First-principles data

At the r2SCAN molecular dynamics level, the recoil ejection of Mo from the surface of molybdenum (110) (clean starting surface, added hydrogen coverage 1.2 nm⁻²) (kick along the outward normal to the Mo atom, which has 10 Mo-Mo and 1 Mo-H bonds to the surface and lies 1.11 Å below the highest atom, 0.84 nm² cell at 0 K, one trajectory after a recoil of 7.981 eV) shows a restoring force on Mo at 13.99 fs of 2.76 eV/Å, a restoring force on Mo at 27.19 fs of 2.26 eV/Å, a restoring force on Mo at 42.59 fs of 2.37 eV/Å, a restoring force on Mo at 60.19 fs of 2.20 eV/Å, a restoring force on Mo at 79.99 fs of 1.96 eV/Å and a restoring force on Mo at 106.39 fs of 1.45 eV/Å.

At the r2SCAN molecular dynamics level, the recoil ejection of Mo from the surface of O-doped ML MoS₂, 2.9 nm⁻² of O on S sites (kick along the outward normal to the Mo atom, which has 4 Mo-S and 2 Mo-O bonds to the surface and lies 1.66 Å below the highest atom, 1.40 nm² cell at 0 K, one trajectory after a recoil of 19.8 eV) shows a restoring force on Mo at 8.64 fs of 10.58 eV/Å, a restoring force on Mo at 18.78 fs of 5.70 eV/Å, a restoring force on Mo at 28.39 fs of 1.40 eV/Å, a restoring force on Mo at 40.42 fs of 2.13 eV/Å, a restoring force on Mo at 53.16 fs of 3.60 eV/Å and a restoring force on Mo at 64.91 fs of 4.61 eV/Å.